compound & symmetry & case & theory & remark & result \\
\hline
a-ZnSnO$_{3}$ & - & reaction Zn-O + HCl → Zn-Cl + H-O of one molecule with one Zn-O bond, final (product) state at a representative Zn–O bond (2.1 Å), attacked Zn environment 6 O, leaving O environment 3 Zn + 1 Sn at 89°, 107° and 148° to the bond & r²SCAN+rVV10 & a learned potential made the glass; other bonds change too; the molecule falls apart with no barrier & partial charge of the attacked zinc from Bader analysis 1.32 e; QTAIM charge of the leaving O atom -1.31 e; Bader charge of the molecule-derived Cl -0.66 e; atoms-in-molecules (AIM) net charge of the transferred hydrogen 0.67 e \\
gas-phase reaction SiBr$_{4}$ + PH$_{3}$ → PH$_{2}$SiBr$_{3}$ + HBr & - & - & ωB97M-V//ωB97X-D3(BJ) & - & enthalpy of reaction at 298 K 55.6 kJ/mol; ΔG of reaction at 100 °C and 1 bar 49.1 kJ/mol; ΔG of reaction at 200 °C and 1 bar 47.1 kJ/mol; ΔG of reaction at 300 °C and 1 bar 44.9 kJ/mol; ΔG of reaction at 400 °C and 1 bar 42.6 kJ/mol \\
rock-salt magnesium oxide & - & $\mathrm{F_{O}}$–$\mathrm{Sc_{Mg}}$ center, charge +1, spin 1/2, about C2v symmetry, nucleus: F with 5 Mg at 2.08 to 2.24 Å and 1 Sc at 2.26 Å, part of the defect, 2.26 Å from the atom with the most spin & DD-PBE0 on HSE06 geometries & - & isotropic part of the fluorine-19 hyperfine coupling 8.32 MHz; anisotropic ¹⁹F hyperfine constant b (A∥ = a + 2b) 30.3 MHz; spin density integrated over the atom's Voronoi cell 0.041 electrons \\
4H-silicon carbide & P6$_{3}$mc, hexagonal & $\mathrm{Ga_{Si}}$–$\mathrm{H_{i}}$ center, at a cubic (k) Si lattice site, total spin moment 1 μB in the -1 charge state and 0 μB in the -2 charge state & DD-r²SCAN & one charge is never the lowest (negative U); the pair isn't bound at some charges; from an extrapolated curve; such barriers missed their lab check, and real ones can be far lower & classical hole trapping barrier from configuration-coordinate potential energy curves, defect charge -2 before capture 0.82 eV \\
rhombohedral lithium niobate & R3c, rhombohedral & point defect $\mathrm{Pt_{i}}$ & DFT-r2SCAN & the guest may have taken a host atom's site & closest platinum–oxygen distance, charge state +6 1.90 Å; closest platinum–oxygen distance, charge state +5 1.94 Å; closest platinum–oxygen distance, charge state +4 2.01 Å; closest platinum–oxygen distance, charge state +2 2.03 Å; closest platinum–oxygen distance, charge state 0 2.00 Å \\
amorphous multicomponent oxide with In, Ga and Zn cations in a mole ratio of 2:1:3 & - & Ga atom (neighbours O at 1.84, 1.87 and 1.88 Å; H at 1.55 Å; nearest metal Zn at 3.04 Å; 1.55 Å from the defect) at interstitial H (charge -1; as H on metal; nearest metals Ga at 1.6 Å, Zn at 1.9 Å, Zn at 3.1 Å, In at 3.2 Å and In at 3.3 Å) & DFT-r2SCAN & such values missed their lab check; a learned potential made the glass; usually not the lowest form at this charge; includes a lasting rearrangement of the glass & ⁷¹Ga C_Q -16.5 MHz; electric field gradient asymmetry parameter 0.13 \\
bare Ir(111) surface & - & band of the antisymmetric C-H stretch of CH3 bonded to Si (6 modes per cell) at the reacting site before the step SiMe3* → SiMe2* + Me* (earlier: SiMe3(NMe2) dissociates at its bond to NMe2), cell area 1.0 nm² & DFT-PBEsol & such values missed their lab check in r2SCAN+rVV10 & intensity-weighted average harmonic wavenumber 3013 cm⁻¹ \\
non-crystalline In-Ga oxide of metal composition In:Ga = 1:2 & - & O atom (bonded to 1 In and 2 Ga; 3.32 Å from the defect) at interstitial H (charge +1; as a hydroxyl; nearest metals Ga at 2.3 Å, Ga at 2.5 Å, Ga at 2.6 Å, In at 2.8 Å and In at 2.9 Å) & LAK on r²SCAN geometries & such values missed their lab check; a learned potential made the glass & ¹⁷O QCC (C_Q) 5.55 MHz \\